Computed values

orthorhombic Ti2SO (space group Imm2, no. 44), (010) face, t_film = 6.1 Å; DFT (PBE) (remark: doubtful: it includes the strain energy of another functional's geometry); surface energy γ 1.44 J/m²
MnP-type NiSi, (001) face, t_film = 5.6 Å; PET-OMat-S (machine-learned potential); surface energy γ 1.79 J/m²
hexagonal Mn3Sn (space group P63/mmc, no. 194), (0001) face, t_film = 8.5 Å; DFT (PBE) (remark: doubtful: it includes the strain energy of another functional's geometry); surface energy γ 1.52 J/m²
rhombohedral NiAl (space group R-3m, no. 166), (11-20) face, t_film = 4.1 Å; DFT (PBEsol); surface energy γ 2.02 J/m²
monoclinic IrCoGeSi (space group P21, no. 4), (001) face, t_film = 9.4 Å; DFT (r2SCAN); surface energy γ 1.44 J/m²
rhombohedral ordered GaP0.5Sb0.5 (space group R-3m, no. 166), (11-20) face, t_film = 7.4 Å; optB88-vdW (remark: doubtful: it includes the strain energy of another functional's geometry); surface energy γ 0.64 J/m²
tetragonal KLaTiO4 (space group P4/nmm, no. 129), (100) face, t_film = 5.7 Å; MACE-MPA-0+D3(BJ) (machine-learned potential); surface energy γ 1.18 J/m²
Nb3VN4 (space group P-6m2), (11-20) surface, 7.3 Å film; MACE-MPA-0 (machine-learned potential); surface energy γ 2.10 J/m²
rhombohedral GeSiCSn (space group R3m, no. 160), (11-20) face, t_film = 3.8 Å; DFT (PBEsol) (remark: doubtful: it includes the strain energy of another functional's geometry); surface energy γ 0.91 J/m²
tetragonal CeFeCoGe2 (space group I-4m2, no. 119), (100) face, t_film = 6.0 Å; MACE-MPA-0 (machine-learned potential); surface energy γ 1.54 J/m²
CdSnAs2 (space group R-3m), (11-20) surface, 6.0 Å film; DFT (PBEsol); surface energy γ 0.74 J/m²
rhombohedral CuGaTe2 (space group R-3m, no. 166), (11-20) face, t_film = 4.0 Å; PET-OMat-S (machine-learned potential); surface energy γ 0.07 J/m²
orthorhombic TaW (space group Cmmm, no. 65), (010) face, t_film = 9.2 Å; DFT (PBE); surface energy γ 2.70 J/m²
monoclinic Si2CGe (space group Cm, no. 8), (010) face, t_film = 6.8 Å; PET-MAD-S 1.6 (machine-learned potential); surface energy γ 1.22 J/m²
Ba2YNbO6 (space group Fm-3m), (110) surface, 8.9 Å film; DFT (PBEsol); surface energy γ 1.33 J/m²
orthorhombic W2Mo (space group Fmmm, no. 69), (010) face, t_film = 4.5 Å; DFT (PBEsol); surface energy γ 3.30 J/m²
Rb2BrI (space group P4/mmm), (110) surface, 10.6 Å film; SevenNet-l3i5 (machine-learned potential); surface energy γ 0.05 J/m²
monoclinic ordered Ta0.5Nb0.5Al3 (space group C2/m, no. 12), (010) face, t_film = 3.8 Å; SevenNet-0 (machine-learned potential); surface energy γ 1.78 J/m²
NbPdSi (space group Pnma), (001) surface, 14.8 Å film; DFT (PBEsol); surface energy γ 2.51 J/m²
cubic ZrPdSn (space group F-43m, no. 216), (110) face, t_film = 6.7 Å; DFT (PBEsol); surface energy γ 1.90 J/m²
cubic EuB6 (space group Pm-3m, no. 221), (110) face, t_film = 11.7 Å; PET-OMat-S (machine-learned potential); surface energy γ 2.64 J/m²
wurtzite GaP, (11-20) face, t_film = 3.8 Å; PBEsol+D3(BJ); surface energy γ 0.92 J/m²; vs observed: GaP (F-43m): surface energy = 2 J/m² (single crystal, (111) face, indentation bend fracture)
A-type Y2O3 (space group P-3m1), (11-20) surface, 3.6 Å film; DFT (PBEsol); surface energy γ 1.30 J/m²; vs observed: Y2O3 (cubic, Ia-3): mean surface energy = 1.66 J/m² (surface enthalpy)
GaAs, (110) face, t_film = 8.2 Å; SevenNet-l3i5 (machine-learned potential); surface energy γ 0.55 J/m²; vs observed: surface energy = 0.86 J/m² (zinc-blende, (110) face)
trigonal Te (space group P3121, no. 152), (0001) face, t_film = 21.8 Å; PBEsol+SOC (remark: doubtful: it includes the strain energy of another functional's geometry); surface energy γ 0.43 J/m²
hexagonal AgTiGe (space group P-62m, no. 189), (10-10) face, t_film = 5.8 Å; PET-OMat-S (machine-learned potential); surface energy γ 1.30 J/m²
LuNi2B2C (space group I4/mmm), (100) surface, 6.9 Å film; DFT (r2SCAN); surface energy γ 2.52 J/m²
Ni2GaBi (space group Pmn21), (100) surface, 4.0 Å film; SevenNet-0 (machine-learned potential); surface energy γ 0.97 J/m²
monoclinic AlPb (space group C2/m, no. 12), (100) face, t_film = 5.3 Å; BLYP (remark: doubtful: it includes the strain energy of another functional's geometry); surface energy γ 0.08 J/m²
trigonal TiNbN2 (space group P3m1, no. 156), (11-20) face, t_film = 8.0 Å; DFT (PBE); surface energy γ 1.27 J/m²
InAl2Sb3 (space group I-4m2), (100) surface, 6.7 Å film; DFT (PBEsol); surface energy γ 0.58 J/m²
GaAl2 (space group C2/m), (100) surface, 21.1 Å film; SevenNet-l3i5 (machine-learned potential); surface energy γ 0.41 J/m²